Calculated properties

Calculations on indium fluoride (space group R3̄c) (for T = 300 K) with r²SCAN yield an a-axis phonon thermal conductivity κph of 4.1 W m-1 K-1, a b-direction phonon thermal conductivity kph of 4.1 W m-1 K-1 and a c-axis lattice thermal conductivity of 6.6 W m-1 K-1.

Calculations on Na4CuAuAs2 (space group C2/m) (at 300 K) with r²SCAN yield an a-axis phonon thermal conductivity κph of 1.5 W m-1 K-1, a b-direction phonon thermal conductivity kph of 1.3 W m-1 K-1 and a c-axis lattice thermal conductivity of 1.7 W m-1 K-1.

Calculations on MnBO₃ (space group C2/c) (for T = 300 K) with r²SCAN+U yield a κph of 16 W m-1 K-1, a κL (isotopically pure) of 16 W m-1 K-1, a polycrystalline lattice thermal conductivity (100 nm grain size) of 11 W m-1 K-1, a phonon thermal diffusivity Dph of 5.5 mm²/s, a volumetric heat capacity at constant volume of 2.81 MJ/(m³ K) and a mode-heat-capacity-weighted average anharmonic linewidth as a percentage of frequency of 0.96.

With r²SCAN, we obtain for BP₃N₆ (space group P2₁/c) (for T = 600 K) an a-axis phonon thermal conductivity κph of 30 W m-1 K-1, a b-direction phonon thermal conductivity kph of 31 W m-1 K-1 and a c-axis lattice thermal conductivity of 27 W m-1 K-1.

With r²SCAN, we obtain for PdAu2F8 (space group P21/c) (at 600 K) a κph of 1.1 W m-1 K-1, a κL (isotopically pure) of 1.1 W m-1 K-1, a polycrystalline lattice thermal conductivity (100 nm grain size) of 1.0 W m-1 K-1, a phonon thermal diffusivity Dph of 0.41 mm²/s, a volumetric heat capacity at constant volume of 2.75 MJ/(m³ K) and a mode-heat-capacity-weighted average anharmonic linewidth as a percentage of frequency of 6.6.

With r²SCAN+rVV10, we obtain for beta-technetium trichloride (for T = 300 K) an a-axis phonon thermal conductivity κph of 9.9 W m-1 K-1, a b-direction phonon thermal conductivity kph of 11 W m-1 K-1 and a c-axis lattice thermal conductivity of 2.1 W m-1 K-1.

Calculations on Cu₂C₃S₃ (space group P1̄) (for T = 300 K) with r²SCAN (remark: metallic, and in good metals electrons carry most of the heat; the lattice part leaves out scattering by electrons, so may be too high) yield a κph of 1.3 W m-1 K-1, a κL (isotopically pure) of 1.3 W m-1 K-1, a polycrystalline lattice thermal conductivity (100 nm grain size) of 1.2 W m-1 K-1, a phonon thermal diffusivity Dph of 0.68 mm²/s, a volumetric heat capacity at constant volume of 1.96 MJ/(m³ K) and a mode-heat-capacity-weighted average anharmonic linewidth as a percentage of frequency of 6.8.

Calculations on Rb₂GeS₃ (space group C2/m) (for T = 300 K) with r²SCAN+rVV10 yield a κph of 0.70 W m-1 K-1, a κL (isotopically pure) of 0.71 W m-1 K-1, a polycrystalline lattice thermal conductivity (100 nm grain size) of 0.63 W m-1 K-1, a phonon thermal diffusivity Dph of 0.55 mm²/s, a volumetric heat capacity at constant volume of 1.28 MJ/(m³ K) and a mode-heat-capacity-weighted average anharmonic linewidth as a percentage of frequency of 6.0.

With r²SCAN+rVV10, we obtain for MgCdGe2As4 (space group I-4) (at 300 K) an a-axis phonon thermal conductivity κph of 8.6 W m-1 K-1, a b-direction phonon thermal conductivity kph of 8.6 W m-1 K-1 and a c-axis lattice thermal conductivity of 8.0 W m-1 K-1.

With r²SCAN+rVV10, we obtain for Bi2MnS4 (space group Fd-3m) (at 300 K) a κph of 2.3 W m-1 K-1, a κL (isotopically pure) of 2.3 W m-1 K-1, a polycrystalline lattice thermal conductivity (100 nm grain size) of 1.6 W m-1 K-1, a phonon thermal diffusivity Dph of 1.5 mm²/s, a volumetric heat capacity at constant volume of 1.54 MJ/(m³ K) and a mode-heat-capacity-weighted average anharmonic linewidth as a percentage of frequency of 4.1.

With r²SCAN+rVV10, we obtain for orthorhombic silicon diarsenide (for T = 300 K) a κph of 17 W m-1 K-1, a κL (isotopically pure) of 17 W m-1 K-1, a polycrystalline lattice thermal conductivity (100 nm grain size) of 8.3 W m-1 K-1, a phonon thermal diffusivity Dph of 11 mm²/s, a volumetric heat capacity at constant volume of 1.58 MJ/(m³ K) and a mode-heat-capacity-weighted average anharmonic linewidth as a percentage of frequency of 0.42.

With r²SCAN, we obtain for La3BeInS7 (space group P63) (at 300 K) an a-axis phonon thermal conductivity κph of 1.5 W m-1 K-1, a b-direction phonon thermal conductivity kph of 1.5 W m-1 K-1 and a c-axis lattice thermal conductivity of 2.5 W m-1 K-1.